At the MACE-MPA-0 (machine-learned potential) level, Nb7Au (P4/mmm) (at 4 GPa) (remark: without LO-TO splitting) shows a top optical phonon of 222 cm⁻¹.

According to DFT-r2SCAN, MgHg2WN4 (I-42m) has a volume of 15.0 Å³ per atom.

According to DFT-HSE06, WZnAl₂ (I-4m2, #119) (-1% isotropic strain within the (001) plane) has an energy relative to the unstrained cell of 3.573 meV/atom and a mean in-plane stress, positive in tension of -4.007 GPa.

At the M08-HX level, ordered K₂NaAs₀.₅P₀.₅ (P-6m2, #187) shows a theoretical smallest direct gap of 2.449 eV.